Q: What does scalar-relativistic PBE0 give for the H + Ge system (two neutral atoms in free space) (lowest electronic state found, relative to the separated-atom limit) (remark: not checked against measurements)?
A: The interaction energy at a separation of 1.2 Å is -0.912 eV and the interaction energy at a separation of 1.3 Å is -1.940 eV.

Task: estimate the scalar-relativistic LDA result for the Cl + Br system (two neutral atoms in free space) (lowest electronic state found, relative to the separated-atom limit) (remark: not checked against measurements).
Answer: interaction energy at a separation of 0.5 Å 1162.8 eV, interaction energy at a separation of 0.6 Å 644.6 eV, interaction energy at a separation of 0.7 Å 390.3 eV, interaction energy at a separation of 0.8 Å 252.2 eV, interaction energy at a separation of 0.9 Å 166.3 eV and interaction energy at a separation of 1 Å 109.0 eV